tetragonal TiTaIr2 (space group P4/mmm, No. 123), Ta-site Mo (Mo_Ta), on 1 of 8 sublattice sites
functional: HSE06
density of states within about 0.4 eV of the Fermi level: 0.270 states/eV per atom

monoclinic Cd5ZnS2Se4 (space group Cm, No. 8), Se-site Sb (Sb_Se) (site 3 of 4), on 1 of 12 sublattice sites
functional: r2SCAN
lattice constant a: 15.80 Å
lattice constant b: 4.156 Å
lattice constant c: 10.18 Å
mean distance from the doped site to its 4 nearest neighbours: 2.707 Å
change in volume per atom: 1.023 %